With PBEsol on HSE06 geometries, we obtain for the zirconium interstitial in Si (charge 0, spin 1, about C3v symmetry, nucleus: Si with 4 Si at 2.33 to 2.35 Å, 4.54 Å from the atom with the most spin, mean of 6 alike) (remark: the ground state is unsure; not fully relaxed; the isotropic part lacks core polarization) a Si-29 contact hyperfine constant of -10.8 MHz and an anisotropic HF interaction constant b for ²⁹Si (defined by A∥ = a + 2b) of -0.10 MHz.